Q: What does PBE give for ordered Si1.5Ge1.5N4 in Pm?
A: The electron effective mass is 0.37 electron masses.